Calculated properties

Formula  Space group  System  Theory  Lower P vibrational frequency ħω normal to the jump path in a rigid host lattice [meV]  ħω of P (stiffer of two modes perpendicular to the path, fixed host) [meV]
WSi2  I4/mmm  P migration by the interstitial mechanism, on the way P takes a site of Si and pushes that atom out, at the highest saddle for diffusion in three dimensions, P next to 2 Si and 3 W  r2SCAN  57  80